Computed values

At the LAK on r²SCAN geometries level, Si3Ge (P-4m2) with Ga on 0.694% of the Si sites (2.5×10²⁰ cm⁻³) (ordered alloy, periodic array of neutral dopants, site beside 2 Si and 2 Ge, at the undoped r2SCAN lattice, site symmetry mm2, no spin-orbit coupling) (remark: not checked against measurements; another form is close in energy, and other methods may prefer it) shows a Γ→Z conduction valley energy at fraction 0.33 relative to the conduction band edge (undoped host) of 0.156 eV and a change in the conduction valley energy at 0.33 of the Γ→Z path relative to the band edge due to doping of -0.002 eV.
At the HSE06 on r²SCAN geometries level, Si3Ge:Pb (P-4m2, [Pb] = 7.5×10²⁰ cm⁻³, 6.25% of Ge sites) (ordered alloy, neutral dopants in a periodic supercell, undoped r2SCAN lattice parameters, without SOC) (remark: not checked against measurements) shows a Γ→Z conduction valley energy at fraction 0.33 relative to the conduction band edge (undoped host) of 0.179 eV and a change in the conduction valley energy at 0.33 of the Γ→Z path relative to the band edge due to doping of 0.044 eV.
At the HSE06 on r²SCAN geometries level, Si3Ge (P-4m2) with P on 1.04% of the Si sites (3.8×10²⁰ cm⁻³) (ordered alloy, periodic array of neutral dopants, site beside 4 Si, at the undoped r2SCAN lattice, site symmetry -42m, no spin-orbit coupling) (remark: not checked against measurements; another form is close in energy, and other methods may prefer it) shows a Γ→Z conduction valley energy at fraction 0.33 relative to the conduction band edge (undoped host) of 0.180 eV and a change in the conduction valley energy at 0.33 of the Γ→Z path relative to the band edge due to doping of -0.021 eV.